Simulation summary

According to PBEsol, Br₂Cs₂F₄Zr (P4/mmm) (under uniaxial strain of +1% in the [001] direction) (remark: doubtful) has a total DOS at the Fermi energy of 0.388 states/eV per atom.